At the r2SCAN+rVV10 level, YSe2 (Immm) shows a m_e* along b of 0.13 m_0, a c-axis electron effective mass of 4.1 m_0 and an electron effective mass along a of 11 m_0. At the DFT (r2SCAN) level, orthorhombic MgSn₂O₅ (Cmcm) shows a c-axis electron effective mass of 0.30 m_0, an electron effective mass along a of 0.30 m_0 and a m_e* along b of 0.32 m_0. According to DFT (r2SCAN), monoclinic RbCu₂H₃Se₂O₁₀ (C2/m) has a m_e* along b of 20 m_0, an effective mass of electrons normal to the (100) plane of 22 m_0 and a c-axis electron effective mass of 37 m_0. At the DFT (r2SCAN) level, orthorhombic BaFe₂OS₂ (Pmmn) shows an electron effective mass along a of 4.1 m_0, a c-axis electron effective mass of 5.6 m_0 and a m_e* along b of 15 m_0.